Calculated properties

crystal	symmetry	functional	⟨dNN⟩ (V site, 6-fold coordination) [angstrom]
VLi₃O₄	C2/m	hybrid DFT (HSE06)	1.874
SnVSSe₃	Cm	r2SCAN+D3(BJ)	2.500
MoVTi₂C₄	P2/m	DFT (r2SCAN)	2.118
V₂Nb₂CN₃	P2/m	DFT (r2SCAN)	2.146
WV2S2Se4	Cm	r2SCAN+D3(BJ)	2.446